Calculated properties

Q: What does ωB97X-D3(BJ) give for TiH3F + SiH4 → TiH4 + SiH3F (gas-phase ligand exchange)?
A: The r(Ti–H) for the bond formed in the first product is 1.69 Å, the first-product Mayer bond order for the newly created Ti–H bond is 0.97, the Hirshfeld charge of Ti in the first product is 0.57 e, the distance between the newly bonded Si and F atoms in the second product is 1.61 Å, the Si–F Mayer bond order in the second product (new bond) is 1.06 and the Hirshfeld charge on Si in the second product is 0.43 e.

Q: What does RPBE on rescaled rev-vdW-DF2 geometries give for atomic S on the ferromagnetic Ni(100) surface (1.8 S atoms/nm², most stable site) (remark: the same calculation in rev-vdW-DF2 missed its lab check on pure metals)?
A: The binding energy of S on the surface with respect to gaseous H2S − H2 (negative when exothermic) is -2.24 eV.